Formula	Case	Theory	Remark	Result
bond scission of adsorbed CH₂CHCHCH that gives CH₂CHCCH* and H* on rhodium (100)	-	RPBE//rev-vdW-DF2	not checked against measurements	reaction energy for separately adsorbed reactants and products -0.21 eV
surface reaction H₂* + Cl* → HCl* + H* on the Si-terminated Mo₅Si₃(110) surface	-	optB88-vdW//rev-vdW-DF2	not checked against measurements	reaction energy for separately adsorbed reactants and products 0.95 eV
clean AlN(000-1)-2×2 with Al adatoms	reaction Al(CH3)3(g) → Al(CH3)2* + CH3* (dissociative adsorption; Al(CH3)2 goes to the N rest atom and CH3 to the Al adatom) at an adatom and the nearest rest atom (bare Al and bare N), 1.00 nm² cell	rev-vdW-DF2//r²SCAN+rVV10	not checked against measurements; other bonds change too	energy change on going from the separated reactants to the product -5.12 eV
otherwise bare InSb(110)	reaction Cl* + H* → HCl(g) (recombinative desorption) at two bonded surface atoms (In-Cl and Sb-H), surface cell area 1.80 nm²	r²SCAN+rVV10	not checked against measurements	reaction energy including product desorption 0.99 eV; surface reaction energy excluding product desorption 0.53 eV; product desorption energy 0.46 eV
cyclo[CH(O)CHCH₂CH₂CHCH]* + O* → cyclo[CH(O)CHCHCH₂CHCH]* + OH* on Ir(100)	-	optB88-vdW//rev-vdW-DF2	not checked against measurements	reaction energy for separately adsorbed reactants and products -0.52 eV
clean (111) surface of bixbyite Sc₂O₃	ligand transfer O* + SOCl2 → O-SOCl* + Cl*, which hands Cl to a top Sc atom (originally bonded to 5 O), surface unit cell of 1.67 nm²	ωB97M-V//r²SCAN+rVV10	not checked against measurements; the ligand ends on another atom	energy change from the separated reactants to the product -3.38 eV; minimum ΔE_rxn over the sites sampled (separated reactants → product) -3.56 eV
bare MgO(100)	ligand transfer O* + Hacnac → O-H* + acnac* (acnac = 4-iminopent-2-en-2-olate), which hands acnac to a top Mg atom (originally bonded to 5 O), 1.41 nm² cell	r²SCAN+rVV10	not checked against measurements; the ligand ends on another atom	energy change from the separated reactants to the product -0.88 eV
the reaction Ru(EtCp)* → Ru(cyclo[C(CH2CH2)CHCHCHCH])* + H* on Al/Ru-terminated RuAl(110)	-	optB88-vdW//rev-vdW-DF2	this method puts whole depositions too far uphill	reaction energy for separately adsorbed reactants and products 0.26 eV
hydrogen transfer from SiHBr₂* to the Sc/Si-terminated ScSi(010) surface (c < a < b axis convention) to give SiBr₂* and H*	-	rev-vdW-DF2	not checked against measurements; an adsorbate has partly split	reaction energy for separately adsorbed reactants and products -0.34 eV
fluorinated wurtzite ZnO(10-10) with 11.9 F/nm²	ligand transfer F* + Al(NMe2)3 → NMe2* + AlF(NMe2)2, which hands NMe2 to a top Zn atom (originally bonded to 4 F and 1 O), surface unit cell of 1.34 nm²	ωB97M-V//r²SCAN+rVV10	not checked against measurements; the surface is metastable, as it has a lower form	ΔE (separated reactants → separated products, most stable surface structure found) -1.24 eV
Ir(CO)* → Ir* + CO* on the Si-terminated IrSi(011) surface (b < a < c setting) with 15.3 Si nm⁻² preadsorbed	1.57 nm² surface supercell	r²SCAN+rVV10//rev-vdW-DF2	this method puts whole depositions too far uphill; the surface itself rearranges; the layer rearranges into a lower form than its reference; an adsorbed state may be short-lived; the layer is metastable	reaction energy for separately adsorbed reactants and products 0.17 eV
amorphous In2O3	reaction In-O + H2S → In-SH + H-O of one molecule with one In-O bond, mean over 3 typical bonds	PBE0-D3(BJ) on r²SCAN+rVV10 geometries	the same calculation in r2SCAN+rVV10 missed its lab check on reaction energies; a learned potential made the glass; the search is unsure in glasses with a metal; many such bonds gave no path; at some sites the attacked bond doesn't fully break; at some sites it includes a lasting rearrangement of the glass	ΔE_rxn (vs. free molecule + empty glass, negative = favourable) 1.91 eV
amorphous LaAlO3	reaction Al-O + HCl → Al-Cl + H-O of one molecule with one Al-O bond, lowest found in a search over such bonds	rev-vdW-DF2 on r²SCAN+rVV10 geometries	the same calculation in r2SCAN+rVV10 missed its lab check on reaction energies; a learned potential made the glass; the search is unsure in glasses with a metal; the attacked bond doesn't fully break	ΔE_rxn (vs. free molecule + empty glass, negative = favourable) -1.36 eV
reaction cod* → cyclo[CH2CH2CHCHCH2CHCHCH]* + H* on Al/Cu-terminated θ-CuAl2(101)	cod: 1,5-cyclooctadiene	optB88-vdW//rev-vdW-DF2	not checked against measurements	reaction energy for separately adsorbed reactants and products 0.09 eV
SiH₃SiHSiH₃(a) → SiH₃SiH(a) + SiH₃(a), Ti₅Si₃(0001), Si/Ti termination	-	RPBE//rev-vdW-DF2	not checked against measurements; the program warned about an electronic state	reaction energy for separately adsorbed reactants and products -0.99 eV
(110) surface of MgF₂	ligand transfer F* + SiCl4 → Cl* + SiFCl3, which hands Cl to a top Mg atom (originally bonded to 5 F), surface unit cell of 1.58 nm²	r²SCAN+rVV10	not checked against measurements; the ligand ends on another atom	reaction energy ΔE = E(separated products) − E(separated reactants) -0.19 eV; E_des of the gaseous product 0.22 eV
the reaction CH3C(CH2)N* → CH3CN* + CH2* on Si-terminated CoSi2(111) precovered with 16.1 Si per nm²	1.12 nm² cell	r²SCAN+rVV10//rev-vdW-DF2	not checked against measurements	reaction energy for separately adsorbed reactants and products 1.38 eV
surface reaction ZrCpCl3* + AlCl₃* → ZrCpCl2* + AlCl₄* on the Al-terminated (110) surface of D0_23 ZrAl₃	-	r²SCAN+rVV10//rev-vdW-DF2	this method puts whole depositions too far uphill	reaction energy for separately adsorbed reactants and products -0.06 eV
otherwise clean InN(10-10)	reaction C2H5* + H* → C2H6(g) (recombinative desorption) at two top atoms that face each other across a trough (In-C2H5 and N-H), 1.61 nm² cell	r²SCAN+rVV10	not checked against measurements	reaction energy including product desorption 1.20 eV; surface reaction energy excluding product desorption 0.80 eV; product desorption energy 0.40 eV
amorphous-phase Ta₂O₅	reaction Ta-O + HBr → Ta-Br + H-O of one molecule with one Ta-O bond, arithmetic mean across 3 typical bonds	PBE0-D3(BJ) on r²SCAN+rVV10 geometries	the same calculation in r2SCAN+rVV10 missed its lab check on reaction energies; a learned potential made the glass; the search is unsure in glasses with a metal; many such bonds gave no path; at some sites the attacked bond doesn't fully break; at some sites the search may have missed a lower form; at some sites it includes a lasting rearrangement of the glass	ΔE_rxn (vs. free molecule + empty glass, negative = favourable) 1.68 eV
the reaction Al(hfac)Cl2* → AlCl2* + hfac* on Al/Cu-terminated η2-CuAl(001) (axes b < c < a)	hfac: hexafluoroacetylacetonate	r²SCAN+rVV10//rev-vdW-DF2	this method puts whole depositions too far uphill	reaction energy for separately adsorbed reactants and products 0.94 eV
a-SiO₂ (1 OH per 6 Si, Si₃₆O₇₅H₆ supercell)	reaction Si-OH + CH3OH → Si-OCH3 + H2O of one molecule with one Si-OH bond, scissile bond 1.61 Å, one site picked for a low-lying TS, Si reaction center bound to 4 O, departing O bound to 1 H and 1 Si at 121° from the scissile bond	rev-vdW-DF2 on r²SCAN+rVV10 geometries	the same calculation in r2SCAN+rVV10 missed its lab check on reaction energies; the glass is a bond-switching model; includes a lasting rearrangement of the glass	reaction energy ΔE (from the isolated molecule and bare glass, byproduct released as gas, negative if favorable) 0.35 eV
bond scission of adsorbed SiF₂(CH₃)₂ that gives SiF(CH₃)₂* and F* on platinum (111)	-	RPBE//rev-vdW-DF2	not checked against measurements	reaction energy for separately adsorbed reactants and products 1.44 eV
elementary step SiH₂I₂* → SiH₂I* + I* on the Si termination of Mo₃Si(110) at 8.9 nm⁻² Cl precoverage	1.35 nm² surface supercell	r²SCAN+rVV10//rev-vdW-DF2	not checked against measurements; it may split as it lands; the layer rearranges into a higher form than its reference, and a lower one may exist	reaction energy for separately adsorbed reactants and products 1.51 eV
β-Si3N4(0001) with 6.0 Cl and 6.0 NH per nm²	etch step (*N)2SiCl2 + HF(g) → (*N)SiCl2F + *NH (HF breaking the Si-N back bond; once the site has reacted with 1 HCl; the site also has a dative bond to *NH2), 1.50 nm² cell	r²SCAN+rVV10	not checked against measurements; other bonds change too	energy change on forming the product from the separated reactants at the most favourable site identified -2.27 eV
amorphous-phase GeSe	reaction Ge-Ge + HF → Ge-F + H-Ge of one molecule with one Ge-Ge bond, scission of a representative 2.55 Å Ge–Ge bond, attacked end attached to 2 Se and 2 Ge, leaving end to 3 Se and 1 Ge at 105°, 115° and 132° relative to the scissile bond	rev-vdW-DF2 on r²SCAN+rVV10 geometries	the same calculation in r2SCAN+rVV10 missed its lab check on reaction energies; a learned potential made the glass	ΔE_rxn (vs. free molecule + empty glass, negative = favourable) 0.16 eV
decomposition of adsorbed Ni(CH₃N(CH₃)CH₂CHN(CH₃)CH₃)Cl₂ into adsorbed NiCl₂ and adsorbed CH₃N(CH₃)CH₂CHN(CH₃)CH₃ on the Al-terminated (100) surface of NiAl	-	r²SCAN+rVV10//rev-vdW-DF2	this method puts whole depositions too far uphill	reaction energy for separately adsorbed reactants and products -0.33 eV
SiH₃CH₃(ads) → SiH₂CH₃(ads) + H(ads) on Si-terminated PtSi(011), axes b < a < c, at an Pt precoverage of 17.7 nm⁻²	1.58 nm² surface supercell	RPBE//rev-vdW-DF2	not checked against measurements; an adsorbed state may be short-lived; it may split as it lands	reaction energy for separately adsorbed reactants and products -0.87 eV
elementary step HI_ad → H_ad + I_ad on the Ru(0001) surface in the presence of 5.9 coadsorbed C₂H₅ per nm²	1.02 nm² surface supercell	rev-vdW-DF2	not checked against measurements	reaction energy for separately adsorbed reactants and products -2.12 eV
elementary step Mo(NH)I₂* → Mo(HI)NI* on β-Mo₂N(001) with Mo/N termination	-	r²SCAN+rVV10//rev-vdW-DF2	this method puts whole depositions too far uphill; the program warned about an electronic state	reaction energy for separately adsorbed reactants and products 2.68 eV
(0001) surface of LaF₃	ligand transfer F* + MoO2Cl2 → Cl* + MoO2FCl, which hands Cl to a top La atom (originally bonded to 9 F), surface unit cell of 1.33 nm²	r²SCAN+rVV10	not checked against measurements; other bonds change too	energy of the separated products relative to the most strongly bound state found 1.51 eV
amorphous Zr2Al2O7	reaction Al-O + H2 → Al-H + H-O of one molecule with one Al-O bond, mean over 3 typical bonds	r²SCAN+rVV10	this method missed its lab check on reaction energies; a learned potential made the glass; the search is unsure in glasses with a metal; many such bonds gave no path; at some sites the attacked bond doesn't fully break	ΔE_rxn (vs. free molecule + empty glass, negative = favourable) 1.32 eV